Computed values

a mean-field microkinetic model on r2SCAN+rVV10//rev-vdW-DF2 (worse than guessing on published processes) predicts that thermal ALD of Ni on Ni(111) using Ni(CO)₄ and H₂O (doses: 10 Pa for 2 s then 100 Pa for 10 s, with 5 s purges) (remark: this model missed its lab check; the model has no sink for the precursor's carbon, so any that stays limits growth; unlimited, CVD-like growth from an endless supply of gas, with solid C favoured) has a net Ni gain per ALD cycle at a substrate temperature of 100 °C of 1.3 atoms/nm², a net Ni gain per ALD cycle at a substrate temperature of 200 °C of 870 atoms/nm², a net Ni gain per ALD cycle at a substrate temperature of 300 °C of 64000 atoms/nm² and a net Ni gain per ALD cycle at a substrate temperature of 400 °C of 160000 atoms/nm².
a mean-field microkinetic model on optB88-vdW//rev-vdW-DF2 (worse than guessing on published processes) predicts that thermal ALD of NiSi on Ni/Si-terminated NiSi(111) from Ni(iPr-amd)2, then SiH3N(CH3)2 (doses: 10 Pa for 2 s then 100 Pa for 10 s, with 5 s purges, iPr-amd: N,N'-diisopropylacetamidinate) (remark: this model missed its lab check; growth from the precursor alone may be false; the precursor already loosens a ligand as it lands; the model has no sink for the precursor's carbon, so any that stays limits growth; no growth of NiSi, with solid C favoured; that may be false, as this functional puts deposition too far uphill; not yet steady) has a net Ni gain per ALD cycle at a substrate temperature of 400 °C of 0.0060 atoms/nm² and a net Si gain per ALD cycle at a substrate temperature of 400 °C of 0.012 atoms/nm².
a mean-field microkinetic model on optB88-vdW//rev-vdW-DF2 (worse than guessing on published processes) gives the Ni(PF₃)₄/Si₂Cl₆/H₂ thermal ALD process for Ni₂Si on Ni-terminated δ-Ni₂Si(100) (indexed with b < a < c) (doses: 10 Pa for 2 s then 100 Pa for 10 s then 100 Pa for 10 s, with 5 s purges) (remark: this model missed its lab check; growth from the precursor alone may be false; unlimited, CVD-like growth from an endless supply of gas, off the film's composition; not yet steady) a net Ni gain per ALD cycle at a substrate temperature of 200 °C of 0.84 atoms/nm², a net Si gain per ALD cycle at a substrate temperature of 200 °C of 0.77 atoms/nm², a net Ni gain per ALD cycle at a substrate temperature of 300 °C of 0.76 atoms/nm² and a net Si gain per ALD cycle at a substrate temperature of 300 °C of 0.74 atoms/nm².